{"formula": "bare monoclinic HfO2(-111)", "case": "surface O atom (bonded to 2 Hf, and to Si of the adsorbate; 0.1 Å above the adsorbate-free surface's top heavy atom) beside reacted SiMe3F (split into C3H9Si (on O) and F (on Hf)), coverage 0.76 per nm²", "xc": "HSE06 ΔSCF on r²SCAN+rVV10 geometries", "remark": "its lab check passed, but had no case like this; other products may be lower", "O 1s core-level binding energy (CLBE, from the surface's pre-adsorption vacuum level, aligned to one measured peak) [eV]": 536.29, "O 1s core-level shift with respect to the substrate line [eV]": 0.81}